First-principles data

Task: estimate the LDA+U result for tetragonal Ag2 Cu1 Fe1 O8 P2 (space group P-4, No. 81) (uniaxial [001] strain of +3%).
Answer: largest spin moment on one atom 3.747 μB

Q: What does r2SCAN meta-GGA give for rhombohedral Cr3 Cu2 S8 Ta1 (space group R-3m, No. 166) (magnetic moments in a 120° arrangement)?
A: The largest spin moment on one atom is 2.673 μB and the energy relative to the parallel start is 20.58 meV per Cr atom.

Q: What does B3PW91 give for orthorhombic Ba4 Ni1 O8 Sb1 (space group Cmmm, No. 65)?
A: The largest spin moment on one atom is 1.033 μB.

Q: What does r2SCAN meta-GGA give for rhombohedral Cl6 Fe1 Tl1 (space group R-3, No. 148) (spin-parallel state)?
A: The largest spin moment on one atom is 3.946 μB.

Task: estimate the HSE06+D3(BJ) result for trigonal Mo3 S7 Se1 V1 (space group P3m1, No. 156) (with the lattice vectors of NbMo<sub>3</sub>S<sub>7</sub>Se).
Answer: largest spin moment on one atom 1.057 μB

Task: estimate the HSE06 hybrid DFT result for tetragonal Au1 Mn3 N1 (space group P-4m2, No. 115).
Answer: largest spin moment on one atom 4.084 μB

Task: estimate the revTPSS result for trigonal Ba2 Fe3 Ga1 O8 (space group P3, No. 143) (remark: not the ground state; doubtful: the run may have ended in a false, metastable or unconverged electronic or spin state).
Answer: largest spin moment on one atom 3.721 μB

Q: What does r2SCAN meta-GGA give for rhombohedral Cu1 F6 La1 (space group R-3m, No. 166)?
A: The largest spin moment on one atom is 1.160 μB.